DFT results

Y3Ga2Al7 (Cmmm) by DFT-r2SCAN => reflectivity (450 nm) 59 %, reflectivity (550 nm) 57 %, reflectivity (633 nm) 58 %, reflectivity (650 nm) 59 %
SrYBi2 (R-3m) by r2SCAN+rVV10 => reflectivity (450 nm) 24 %, reflectivity (550 nm) 31 %, reflectivity (633 nm) 34 %, reflectivity (650 nm) 35 %
Rh3InPbS2 (R-3m) by DFT-r2SCAN => reflectivity (450 nm) 37 %, reflectivity (550 nm) 45 %, reflectivity (633 nm) 56 %, reflectivity (650 nm) 58 %
Pd5Zn2P (Pbam) by DFT-r2SCAN => reflectivity (450 nm) 51 %, reflectivity (550 nm) 58 %, reflectivity (633 nm) 59 %, reflectivity (650 nm) 59 %
VPd3Pt2 (Cmmm) by DFT-r2SCAN => reflectivity (450 nm) 68 %, reflectivity (550 nm) 68 %, reflectivity (633 nm) 68 %, reflectivity (650 nm) 68 %
Ta2Mn3Ge (P6_3/mmc) by DFT-r2SCAN => reflectivity (450 nm) 54 %, reflectivity (550 nm) 56 %, reflectivity (633 nm) 56 %, reflectivity (650 nm) 56 %
MgAu6Al5 (Cmmm) by DFT-r2SCAN => reflectivity (450 nm) 84 %, reflectivity (550 nm) 82 %, reflectivity (633 nm) 83 %, reflectivity (650 nm) 82 %
NbW6Mo (Cmmm) by DFT-r2SCAN => reflectivity (450 nm) 53 %, reflectivity (550 nm) 56 %, reflectivity (633 nm) 59 %, reflectivity (650 nm) 59 %
Cu2PdIn (F-43m) by DFT-r2SCAN => reflectivity (450 nm) 44 %, reflectivity (550 nm) 63 %, reflectivity (633 nm) 79 %, reflectivity (650 nm) 85 %
SmPdAl (Pnma) by DFT-r2SCAN => reflectivity (450 nm) 50 %, reflectivity (550 nm) 55 %, reflectivity (633 nm) 58 %, reflectivity (650 nm) 59 %
VCrNiIr (Pmmm) by DFT-r2SCAN => reflectivity (450 nm) 66 %, reflectivity (550 nm) 66 %, reflectivity (633 nm) 63 %, reflectivity (650 nm) 63 %
IrZn5 (Cmmm) by DFT-r2SCAN => reflectivity (450 nm) 53 %, reflectivity (550 nm) 55 %, reflectivity (633 nm) 59 %, reflectivity (650 nm) 60 %
CaYNi4P4 (P4/mmm) by DFT-r2SCAN => reflectivity (450 nm) 43 %, reflectivity (550 nm) 45 %, reflectivity (633 nm) 47 %, reflectivity (650 nm) 47 %
Hf2MoCu (Fm-3m) by DFT-r2SCAN => reflectivity (450 nm) 44 %, reflectivity (550 nm) 61 %, reflectivity (633 nm) 62 %, reflectivity (650 nm) 63 %
FeGe2 (Fm-3m) by DFT-r2SCAN => reflectivity (450 nm) 50 %, reflectivity (550 nm) 57 %, reflectivity (633 nm) 58 %, reflectivity (650 nm) 58 %
SrCaMgAl (F-43m) by DFT-r2SCAN => reflectivity (450 nm) 66 %, reflectivity (550 nm) 65 %, reflectivity (633 nm) 58 %, reflectivity (650 nm) 57 %
Sr3PtCu (P21/m) by DFT-r2SCAN => reflectivity (450 nm) 38 %, reflectivity (550 nm) 44 %, reflectivity (633 nm) 47 %, reflectivity (650 nm) 47 %
Li2ZrP2 (P-3m1) by DFT-r2SCAN => reflectivity (450 nm) 26 %, reflectivity (550 nm) 47 %, reflectivity (633 nm) 45 %, reflectivity (650 nm) 45 %
Ti6Co2N (P2_1/c) by DFT-r2SCAN => reflectivity (450 nm) 55 %, reflectivity (550 nm) 53 %, reflectivity (633 nm) 53 %, reflectivity (650 nm) 53 %
NiPdGaAl (F-43m) by DFT-r2SCAN => reflectivity (450 nm) 45 %, reflectivity (550 nm) 29 %, reflectivity (633 nm) 37 %, reflectivity (650 nm) 41 %
Sc5AuZn4 (P4/mmm) by DFT-r2SCAN => reflectivity (450 nm) 43 %, reflectivity (550 nm) 47 %, reflectivity (633 nm) 49 %, reflectivity (650 nm) 49 %
FeIr (I4_1/amd) by DFT-r2SCAN => reflectivity (450 nm) 67 %, reflectivity (550 nm) 69 %, reflectivity (633 nm) 67 %, reflectivity (650 nm) 68 %
Sr2Au3ZnSb4 (P-4m2) by r2SCAN+rVV10 => reflectivity (450 nm) 49 %, reflectivity (550 nm) 50 %, reflectivity (633 nm) 48 %, reflectivity (650 nm) 48 %
Y2MgPt3Ge4 (P-4m2) by DFT-r2SCAN => reflectivity (450 nm) 45 %, reflectivity (550 nm) 46 %, reflectivity (633 nm) 45 %, reflectivity (650 nm) 46 %